Computed values

Calculations on URhAl (P-62m) with r²SCAN yield a calculated density of 10.8 g/cm^3.